[transition-state theory on RPBE with r2SCAN+rVV10's prefactor] lone W adatom on W(110) capped with one pseudomorphic Nb monolayer (remark: not checked against measurements; functionals disagree on its spin; the added element's arrangement is assumed): hopping rate per path in the easiest direction at 25 °C = 71000 s⁻¹, hopping rate per path in the easiest direction at 100 °C = 2.1e+06 s⁻¹, hopping rate per path in the easiest direction at 250 °C = 9.9e+07 s⁻¹, hopping rate per path in the easiest direction at 400 °C = 8.4e+08 s⁻¹
[r2SCAN+rVV10] hydroxylated tetragonal SrTiO3(001), SrO-ended, with 3.3 OH that bridge two Sr and 3.3 lattice OH per nm², band of the bend of OH bonded to two Sr and Ti (the lower in wavenumber of 2 such; 4 modes per cell), 1.2 nm² surface cell (remark: such values missed their lab check in r2SCAN+rVV10; the real surface's full reconstruction is left out): ν̃_harm of the band's lowest-wavenumber component = 1063 cm-1, ω_harm (highest mode of the band) = 1081 cm-1